Calculated properties

ScMgAu2Si2 [P-6m2, #187] was studied in r²SCAN, where its reflectance (450 nm) equals 48 %, its reflectance (550 nm) equals 49 %, its reflectance (633 nm) equals 46 % and its reflectance (650 nm) equals 45 %.
Within r²SCAN, BaCuRuF7 [Cc, #9] is found to have a mean electron mass of 26.00 electron masses.
AgAuSn2 [P21/m] was studied in r²SCAN, where its mean Bader basin volume (Ag) equals 20.4 Å³, its mean Bader basin volume (Au) equals 23.5 Å³ and its mean Bader basin volume (Sn) equals 22.6 Å³.
LuNbO4 [P2/c, #13] was studied in r²SCAN, where its hole mass (at 19° from c) equals 1.4 m_e, its hole mass (at 19° from the normal to the bc plane) equals 2.9 m_e and its hole mass (along b) equals 3.9 m_e.
Rb2LiAuH4 [Fddd, #70] was studied in r²SCAN, where its energy above hull equals 45 meV/atom, its cohesive energy equals 2.27 eV/atom, its density equals 4.06 g/cm³ and its formation energy with spin-orbit coupling equals -0.299 eV/atom.
Sr3CuAg2 [Pnma, #62] was studied in r²SCAN, where its mean Bader charge (Sr) equals 1.25 e, its mean Bader charge (Cu) equals -0.84 e and its mean Bader charge (Ag) equals -1.46 e.
Within r²SCAN + SOC, CdSe6Br2 [C2/m, #12] is found to have a r2SCAN gap with the coupling of 1.45 eV.
Within r²SCAN, LaPdZnAl2 [Imm2, #44] is found to have a reflectance (450 nm) of 55 %, a reflectance (550 nm) of 54 %, a reflectance (633 nm) of 59 % and a reflectance (650 nm) of 60 %.
Within r²SCAN, Ba5Ca4 [I4/mmm, #139] is found to have a plasma frequency of 1.46 eV, a rms Fermi velocity of 2.73 ×10⁵ m/s, a resistivity times mean free path of 68.5 ×10⁻¹⁶ Ω m², a lowest plasma frequency of 1.43 eV, a highest plasma frequency of 1.47 eV and a resistivity times mean free path along best axis of 68.2 ×10⁻¹⁶ Ω m².
CdMn3Br8 [R-3m, #166] was studied in r²SCAN+U+rVV10, where its mean Bader charge (Cd) equals 1.08 e, its mean Bader charge (Mn) equals 1.35 e and its mean Bader charge (Br) equals -0.64 e.
Within r²SCAN+U+rVV10, layered double perovskite Cs4Bi2MnCl12 is found to have a bulk modulus of 20 GPa.
Within r²SCAN, Sm3FeGaS7 [P63, #173] is found to have a bulk modulus of 65 GPa.
YbSb2S4 [Pnma, #62] was studied in r²SCAN, where its shear modulus equals 18.0 GPa, its Young's modulus equals 44.8 GPa, its Poisson ratio equals 0.24, its density equals 5.34 g/cm³, its hydrostatic bulk modulus equals 25.6 GPa and its universal anisotropy index equals 0.60.
TiMo3B4 [Amm2, #38] was studied in r²SCAN, where its interband ε2 (3 eV) equals 15 and its interband ε2 (5 eV) equals 14.
Sr3Tl2Pb [Cmmm] was studied in r²SCAN, where its wavelength (dip in reflectance) equals 510 nm and its reflectance (dip in reflectance) equals 46 %.
Within r²SCAN, Y2MgN [P63/mmc] is found to have an elastic constant (C11) of 149 GPa, an elastic constant (C12) of 40.5 GPa, an elastic constant (C13) of 22.4 GPa, an elastic constant (C33) of 123 GPa and an elastic constant (C44) of 17.0 GPa.